At the MS-PBEl level, Ag2CdGeSe4 [I-4] shows a calculated band gap of 0.32 eV.
At the r2SCAN meta-GGA level, CuAgHgSnSe2Te2 [C2] ((010) plane strained biaxially by +1.6%) shows a calculated band gap of 0.00 eV.
At the DD-PBE0 level, Zr2S3Se [Pm] shows a calculated band gap of 1.32 eV.
According to HSE06 hybrid DFT, CaWO4 [I41/a] ((001) plane strained biaxially by +1.5%) has a calculated band gap of 5.72 eV.
At the OFR2 level, Ta2HfSiC4 [P3m1] shows a calculated band gap of 0.00 eV.
According to DFT-LDA, AgAlSiTe4 [I-4] has a calculated band gap of 0.81 eV.
At the WC level, LaInF6 [Fm-3m] ((001) plane strained biaxially by +1%) shows a calculated band gap of 6.05 eV.
According to AM05, Mn5Si [Cmmm] (external pressure of 2 GPa) has a calculated band gap of 0.00 eV.
According to HSE06 hybrid DFT, Y6Al2C [Fm-3m] has a calculated band gap of 0.00 eV.
At the LDA+U level, VF5 [Cc] (external pressure of 2 GPa) shows a calculated band gap of 3.57 eV.
According to HSE06+D3(BJ), V8Se3S [I4mm] has a calculated band gap of 0.00 eV.
At the r2SCAN meta-GGA level, FePt4 [C2/m] shows a calculated band gap of 0.00 eV.